{"formula": "pristine iridium (111) substrate", "case": "Cl atom (in Cl3Si; bonded to Si, and to Ir of the surface) of reacted Si2Cl6 (split into Cl2Si (on Ir), Cl3Si (on Ir) and Cl (on Ir)), 0.98 nm⁻² coverage", "xc": "r2SCAN ΔSCF on r2SCAN+rVV10 geometries", "remark": "its lab check passed, but had no case like this; other products may be lower", "Cl 2p3/2 BE (vs. E_F, one-point calibration to experiment) [eV]": 198.82}
{"formula": "hydroxylated α-Al2O3(0001) termination with 15.3 μ-OH/nm²", "case": "Cl atom (bonded to Ta; accepting 2 H bonds from O; one of 5 alike) of intact adsorbed TaCl5, 0.73 nm⁻² coverage", "xc": "PBEsol ΔSCF on r2SCAN+rVV10 geometries", "remark": "its lab check passed, but had no case like this; a bond of the surface opens", "binding energy E_b of the chlorine 2p3/2 level with respect to the vacuum level of the surface without adsorbates (calibrated to one measured line) [eV]": 203.26}
{"formula": "bare a-InGaZnO4", "case": "Cl atom (bonded to Zr, and to Ga of the surface) of intact adsorbed ZrCl4, 0.86 nm⁻² coverage", "xc": "PBEsol ΔSCF on r2SCAN+rVV10 geometries", "remark": "its lab check passed, but had no case like this; one small patch, and a learned potential made the glass", "binding energy E_b of the chlorine 2p3/2 level with respect to the vacuum level of the surface without adsorbates (calibrated to one measured line) [eV]": 204.60}
{"formula": "OH-terminated α-cristobalite SiO2(101) bearing 4.9 single Si–OH groups per square nanometer", "case": "Cl atom (in ClH3MoO3; bonded to Mo) of the adsorbed product of the step O-MoCl2(OH)2* + H2O → O-MoCl(OH)3* + HCl (earlier: MoCl5 binds at O-H and loses Cl as HCl, then H2O replaces the grafted group's Cl with OH, releasing HCl (twice)), 0.61 nm⁻² coverage", "xc": "HSE06 ΔSCF on r2SCAN+rVV10 geometries", "remark": "its lab check passed, but had no case like this; the product may have lower forms", "binding energy E_b of the chlorine 2p3/2 level with respect to the vacuum level of the surface without adsorbates (calibrated to one measured line) [eV]": 204.09}
{"formula": "dimerized Si(100) (2×1) fully covered by NH2/H pairs, one per dimer, with the NH2 groups in line along one side of the row", "case": "Cl atom (bonded to Mo; one of 2 alike) of intact adsorbed MoO2Cl2, 0.85 nm⁻² coverage", "xc": "HSE06 ΔSCF on r2SCAN+rVV10 geometries", "remark": "its lab check passed, but had no case like this; at best metastable, as a reacted form is lower", "binding energy E_b of the chlorine 2p3/2 level with respect to the vacuum level of the surface without adsorbates (calibrated to one measured line) [eV]": 202.57}
{"formula": "bare Ru(0001)", "case": "Cl atom (bonded to 3 Ru of the surface; one of 3 alike) of the adsorbed product of the step TiCl2* → TiCl* + Cl* (earlier: TiCl4 dissociates at its bond to Cl, then the fragment gives Cl to the face), coverage 0.99 per nm²", "xc": "PBEsol ΔSCF on r2SCAN+rVV10 geometries", "remark": "its lab check passed, but had no case like this; the product may have lower forms", "Cl 2p3/2 BE (vs. E_F, one-point calibration to experiment) [eV]": 198.99}
{"formula": "(-111)-oriented monoclinic HfO2 after surface hydroxylation (2.3 × 10¹⁴ terminal and 2.3 × 10¹⁴ bridging OH groups/cm²)", "case": "Cl atom (in Cl5Si2; bonded to Si; Cl-Si 2.17 Å) of reacted Si2Cl6 (split into Cl5Si2 (on Hf and O) and Cl (on Hf)), 0.76 nm⁻² coverage", "xc": "r2SCAN ΔSCF on r2SCAN+rVV10 geometries", "remark": "its lab check passed, but had no case like this; other products may be lower", "binding energy E_b of the chlorine 2p3/2 level with respect to the vacuum level of the surface without adsorbates (calibrated to one measured line) [eV]": 203.32}
{"formula": "Mo(110)-(2×1) with 0.5 ML of O in threefold hollow sites", "case": "Cl atom (in Cl4Mo; bonded to Mo, and to 3 Mo of the surface) of reacted MoCl5 (split into Cl4Mo (on Mo and O) and Cl (on Mo)), 0.89 nm⁻² coverage", "xc": "RPBE ΔSCF on r2SCAN+rVV10 geometries", "remark": "its lab check passed, but had no case like this; other products may be lower", "Cl 2p3/2 BE (vs. E_F, one-point calibration to experiment) [eV]": 199.09}
{"formula": "bare monoclinic ZrO2(-111)", "case": "Cl atom (bonded to 2 Zr of the surface) of reacted SiMe3Cl (split into C3H9Si (on O) and Cl (on Zr)), coverage 0.75 per nm²", "xc": "PBEsol ΔSCF on r2SCAN+rVV10 geometries", "remark": "its lab check passed, but had no case like this; other products may be lower", "binding energy E_b of the chlorine 2p3/2 level with respect to the vacuum level of the surface without adsorbates (calibrated to one measured line) [eV]": 203.22}
{"formula": "pristine aluminum (111) substrate", "case": "Cl atom (bonded to Al) of intact adsorbed AlCl3, 0.91 nm⁻² coverage", "xc": "RPBE ΔSCF on r2SCAN+rVV10 geometries", "remark": "its lab check passed, but had no case like this; a charge-transfer final state, so the main line may lie higher", "Cl 2p3/2 BE (vs. E_F, one-point calibration to experiment) [eV]": 198.98}
{"formula": "(110) surface of GaAs with one OH group bound to each outermost gallium atom and one hydrogen atom to each outermost arsenic atom", "case": "Cl atom (in ClMoO2; bonded to Mo) of the adsorbed product of the step O-H* + MoO2Cl2 → O-MoO2Cl* + HCl, 0.74 nm⁻² coverage", "xc": "PBEsol ΔSCF on r2SCAN+rVV10 geometries", "remark": "its lab check passed, but had no case like this; the surface is metastable, as it has a lower form; the product may have lower forms; less sure, as electrons probably drifted into a level that the hole pulls down", "binding energy E_b of the chlorine 2p3/2 level with respect to the vacuum level of the surface without adsorbates (calibrated to one measured line) [eV]": 204.47}
{"formula": "bare Co(0001)", "case": "Cl atom (bonded to 3 Co of the surface; one of 2 alike) of reacted MoOCl4 (split into Cl2MoO (on Co) and 2 × Cl (on Co)), coverage 1.19 per nm²", "xc": "r2SCAN ΔSCF on r2SCAN+rVV10 geometries", "remark": "its lab check passed, but had no case like this; other products may be lower", "Cl 2p3/2 BE (vs. E_F, one-point calibration to experiment) [eV]": 198.59}
{"formula": "bare NiSi (010) substrate (Pnma axes, b < a, c)", "case": "Cl atom (bonded to Si of the surface; one of 3 alike) of reacted InCl3 (split into In (on Ni) and 3 × Cl (on Si)), 0.89 nm⁻² coverage", "xc": "PBEsol ΔSCF on r2SCAN+rVV10 geometries", "remark": "its lab check passed, but had no case like this; the thin slab distorts; the surface is metastable, as it has a lower form; other products may be lower", "Cl 2p3/2 BE (vs. E_F, one-point calibration to experiment) [eV]": 198.88}
{"formula": "AlN(0001), with OH on three in four of the top Al atoms and H2O on the rest", "case": "Cl atom (bonded to Hf; accepting 3 H bonds from O; one of 4 alike) of intact adsorbed HfCl4, coverage 1.00 per nm²", "xc": "r2SCAN ΔSCF on r2SCAN+rVV10 geometries", "remark": "its lab check passed, but had no case like this; the slab has an unscreened polarization field; the surface is metastable, as it has a lower form; the slab's own field lowers the top's lines by roughly 0.55 eV against the substrate's; at best metastable, as a reacted form is lower; a bond of the surface opens", "binding energy E_b of the chlorine 2p3/2 level with respect to the vacuum level of the surface without adsorbates (calibrated to one measured line) [eV]": 202.51}